When tetragonal La10Sn4O3 (space group I4/mmm) (wavelength: 555, thickness: 200) is calculated with PBEsol, for the best-conducting or the mean polarisation (remark: above a zero of ε1 at 1.30 eV that is too damped to count), the energy of the lowest plasmon for the best-conducting or the mean polarisation is 12.44 eV.
We ran r2SCAN on orthorhombic Y2Rh3Ga9 (space group Cmcm) and found that its highest vibration at Γ, without the longitudinal shift is 244 cm⁻¹, its lowest optical vibration is 81 cm⁻¹ and its frequency of Y in step with its own copies is 153.4 cm⁻¹.
We ran r²SCAN+U on monoclinic CuCdMn2O6 (space group C2/m) and found that its magnetic moment is 0.00 μB per atom.
We ran HSE06 on tetragonal Hg2SnSiP4 (space group I-4) and found that its calculated least direct gap is 1.17 eV.
When tetragonal CdZn4Te5 (space group I-4) is calculated with r2SCAN, the density is 5.64 g/cm³, the energy above competing phases is 4 meV/atom and the cohesive energy is 2.39 eV/atom.
We ran HSE06+D3 on monoclinic Sb4Te3Se3 (space group Cm) and found that its calculated least direct gap is 0.19 eV, its calculated band gap with spin-orbit coupling is 0.19 eV, its density is 6.59 g/cm³ and its energy above competing phases is 5 meV/atom. In the lab, Sb2Se1.5Te1.5 (alloy) shows an optical gap of 0.09 eV (optical properties).
We ran r2SCAN on rhombohedral LiPd3In4 (space group R-3m) and found that its formation energy is -0.53 eV per atom.
When monoclinic Sn2SiSe6 (space group C2/c) is calculated with AMSET without the carriers' screening of phonons (r²SCAN's bands fitted to HSE06's, with spin-orbit coupling), the mobility of holes at 600 K by AMSET is 1 cm²/(V s), the peak power factor with holes at 600 K by AMSET is 1.8 μW/(cm K²), the Seebeck coefficient with 10¹⁹ holes per cm³ at 600 K by AMSET is 483 μV/K, the peak figure of merit with holes at 600 K for an assumed lattice is 0.10, the mobility of holes at 600 K by AMSET along the second-best axis is 2 cm²/(V s) and the rate at which polar phonons scatter holes in the pure crystal at 600 K is 395.9 per ps.
We ran anisotropic Eliashberg theory in r²SCAN on tetragonal Sc3S4 (space group I4/mmm) and found that its superconducting temperature by anisotropic Eliashberg theory in r2SCAN, with any correction for spin-orbit coupling is 0.0 K.
We ran HSE06 on tetragonal Al2SbP (space group P-4m2) and found that its calculated band gap is 1.25 eV.
When tetragonal Hf2Pd2Au (space group I4/mmm) is calculated with r2SCAN, the shear modulus is 56 GPa and the Young's modulus is 152 GPa.
When Ag5In2Cl12 (space group P-1) is calculated with r2SCAN, the calculated band gap is 0.14 eV.
We ran HSE06 on orthorhombic TbTeBr (space group Pmmn) (remark: 4f levels left out) and found that its calculated band gap is 2.06 eV.
We ran G0W0@HSE06 with spin-orbit coupling on Cd2GeSiAs4 (space group I-4) and found that its inversion energy by G0W0 (negative if inverted) is 1.15 eV and its margin of the class by G0W0 is 1.15 eV.
When Y2GeP (space group Cmcm) is calculated with HSE06 (remark: without scattering by electrons; metallic, and in good metals electrons carry most of the heat; the lattice part leaves out scattering by electrons, so may be too high), the lattice thermal conductivity along a at 300 K by the Boltzmann equation in HSE06 is 13.67 W/(m K), the lattice thermal conductivity along b at 300 K by the Boltzmann equation in HSE06 is 4.42 W/(m K), the lattice thermal conductivity along c at 300 K by the Boltzmann equation in HSE06 is 12.62 W/(m K), the mean lattice thermal conductivity with one isotope of each element at 300 K by the Boltzmann equation in HSE06 is 10.58 W/(m K) and the lattice thermal conductivity in its best direction at 300 K by the Boltzmann equation in HSE06 is 13.67 W/(m K).
When PbIn2S4 (space group Pnma) is calculated with r²SCAN+rVV10, the magnetic moment is 0.00 μB per atom.
We ran r2SCAN on monoclinic La5N4H (space group C2/m) and found that its spread of the superconducting gap over the Fermi surface in r2SCAN, with any correction for spin-orbit coupling is 102 %, its London penetration depth without defects in r2SCAN, with any correction for spin-orbit coupling is 78 nm, its coherence length without defects in r2SCAN, with any correction for spin-orbit coupling is 403 nm, its product of λ and the phonons' mean square energy in r2SCAN, with any correction for spin-orbit coupling is 413 meV² and its logarithmic mean energy of the phonons that couple is 22.4 meV.
We ran r2SCAN on monoclinic Fe5Co4Ge (space group C2/m) and found that its bulk modulus is 184 GPa.
When orthorhombic MgPd2Si (space group Cmcm) is calculated with r²SCAN+rVV10, the plasma frequency along a is 5.58 eV, the plasma frequency along b is 4.22 eV, the plasma frequency along c is 4.58 eV and the highest plasma frequency of any direction is 5.58 eV.
When trigonal Zn3MnS4 (space group P3m1) is calculated with r²SCAN, with HSE06's ε∞, the static dielectric constant is 8.1.
We ran r2SCAN on the (111) surface of HfSnO4 (space group P2/c) and found that its surface energy is 1.47 J/m².
We ran r²SCAN+rVV10 on tetragonal Pd2SeS (space group P-4) and found that its magnetic moment is 0.00 μB per atom.
We ran r²SCAN+U on monoclinic SrCu(TeO3)2 (space group C2/c) and found that its formation energy is -1.60 eV per atom.
We ran r²SCAN+U on Zn2NiSeO6 (space group R3) and found that its shear modulus is 78 GPa and its Young's modulus is 205 GPa.
When CaAl2Ge2 (space group P-3m1) is calculated with PBEsol, the shear modulus is 40 GPa and the Young's modulus is 98 GPa.
We ran r2SCAN on orthorhombic MnCoP2 (space group Pmc21) and found that its bulk modulus is 164 GPa.
When monoclinic SrCu(SeO3)2 (space group C2/c) is calculated with Boltzmann equation in r²SCAN+U, the share of the lattice thermal conductivity that is tunnelling between modes at 300 K by the Boltzmann equation in r2SCAN+U is 10.25 % and the mean width of the phonons, as a share of their frequency, in r2SCAN+U at 300 K is 2.4 %.
We ran r2SCAN on the (100) surface of InAsSe (space group Pbam) and found that its ionization energy is 5.56 eV.
We ran r2SCAN on orthorhombic WMoC2 (space group Pmm2) and found that its volume is 10.4 Å³ per atom.
When triclinic V4O7F5 (space group P1) (gap: G0W0, wavelength: 365, period: 100, width: 30, height: 150) is calculated with Meep, on r²SCAN+U with the gap of VASP's G0W0@r²SCAN, the wire-grid extinction ratio at 365 nm is 2.4 dB and the wire-grid transmittance at 365 nm is 91 %.
We ran optB86b-vdW on triclinic Ag4SnSe5 (space group P1) (spin polarization neglected) and found that its calculated least direct gap is 0.34 eV.
When tetragonal Pr4SnTe3 (space group I4/mmm) is calculated with r2SCAN, the formation energy is -1.56 eV per atom.